Simulation summary

Calculations on RaZn2O3 (I4/mmm) with r2SCAN meta-GGA yield an E(VB) − E(VB−1) of 0.00 eV. With r2SCAN meta-GGA, we obtain for Y4MnZn (P-1) an electric field gradient Vzz at Mn of -0.64 ×10²¹ V/m², a Mn quadrupolar asymmetry parameter ηQ of 0.59, a Mn quadrupolar coupling constant CQ (absolute value) of 5.07 MHz, a highest-frequency Mn NQR line of 1.44 MHz, an electric field gradient Vzz at Zn of -2.33 ×10²¹ V/m² and a Zn quadrupolar asymmetry parameter ηQ of 0.17. With r2SCAN meta-GGA, we obtain for La3CrS6 (Pnnm) an energy separation between the spin-up and spin-down valence band maxima of 0.05 eV and a fully spin-polarised energy range at the bottom of the conduction band of 0.27 eV. With r2SCAN meta-GGA, we obtain for Ba11In6O3 (I4/mcm) a bulk modulus B0 of 33 GPa. Calculations on MnAl2I6Br2 (C2/m) with r²SCAN+U+rVV10 yield an energy above the hull (EAH) of 16 meV/atom, a density ρ of 3.97 g/cc and a spin-orbit-corrected formation energy per atom of -0.861 eV/atom. Calculations on MnFe2Co3 (P4/mmm) with r2SCAN meta-GGA yield a DOS at the Fermi level of 0.15 per eV per atom. Calculations on Mn2CoInN (P4/mmm) with r2SCAN meta-GGA yield a largest local spin moment inside an integration sphere of 3.04 μ_B. Calculations on Ag3Cu2PuO6 (C2/m) with r2SCAN meta-GGA yield a size of the spin moment per copper atom with spin-orbit interaction included of 0.63 μ_B, a size of the spin moment per plutonium atom with spin-orbit interaction included of 2.73 μ_B and a size of the spin moment per oxygen atom with spin-orbit interaction included of 0.17 μ_B. Calculations on Ti3Ni2Pd2As4 (Pm) with r2SCAN meta-GGA yield a Ti 3d electron count per atom (filled states) of 2.9, an occupied Ti 3d band center relative to the Fermi level of -2.34 eV, a Ni 3d electron count per atom (filled states) of 8.9, an occupied Ni 3d band center relative to the Fermi level of -2.21 eV, a Pd 4d electron count per atom (filled states) of 9.2 and an occupied Pd 4d band center relative to the Fermi level of -3.84 eV. Calculations on beta-tantalum hemihydride (C222) with r2SCAN meta-GGA yield an Im ε_inter at ħω = 3 eV of 16 and an Im ε_inter at ħω = 5 eV of 16. Calculations on Ti3GaC (P2/m) with r2SCAN meta-GGA yield a real relative permittivity (n² − k²) at 633 nm of 6.6 and an ε2 at 633 nm of 22. With r2SCAN meta-GGA, we obtain for Mg3TeO6 (magnesium orthotellurate) (R3) an avg. Bader vol. (Mg) of 4.7 Å3, an avg. Bader vol. (Te) of 8.4 Å3 and an avg. Bader vol. (O) of 13.9 Å3. Calculations on BaIr2GaB (I4mm) with r2SCAN meta-GGA yield a DOS at the Fermi level of 0.13 per eV per atom. Calculations on La6SnP2Te3 (C2/m) with r²SCAN+rVV10 (remark: metallic, and in good metals electrons carry most of the heat) yield a K/μ of 1.80, a longitudinal wave velocity of 4.24 km s⁻¹, a shear wave velocity of 2.40 km s⁻¹, an average speed of sound of 2.67 km s⁻¹, a Debye temperature θD of 250 K and a glass limit of κ_lat of 0.50 W/(m·K). Calculations on Zr2Ru3Ga2 (C2/m) with r2SCAN meta-GGA yield a cell volume per atom of 16.4 A^3/atom. With r2SCAN meta-GGA, we obtain for NbWMo3 (C2/m) a shortest Mo–Mo distance of 2.72 angstrom, a shortest W–Mo bond length of 2.72 angstrom and a shortest Nb–Mo bond length of 2.76 angstrom.